harmonic transition-state theory on RPBE//rev-vdW-DF2 run on loss of one H atom from adsorbed CNH2 to the Ru(0001) surface, leaving CNH* and H* finished: log10(k_f/s⁻¹) at 200 °C = 2.6, log10(k_f/s⁻¹) at 300 °C = 4.6, log10(k_f/s⁻¹) at 400 °C = 5.9, log10 of the reverse rate constant in s⁻¹ at 300 °C, per site at unit coverages = 4.5
harmonic transition-state theory on optB88-vdW//rev-vdW-DF2 run on the reaction MoO2Cl2* → MoO2Cl* + Cl* on Mo(110) precovered with 3.6 CH3 per nm², 1.12 nm² cell (remark: the same calculation in rev-vdW-DF2 missed its lab check on clean surfaces' barriers; may be too fast, as any rise to the separated fragments isn't counted) finished: log10(k_f/s⁻¹) at 200 °C = 9.3, log10(k_f/s⁻¹) at 300 °C = 9.9, log10(k_f/s⁻¹) at 400 °C = 10.2, log10 of the reactive sticking coefficient at 300 °C, neglecting site blocking by the layer = 0.0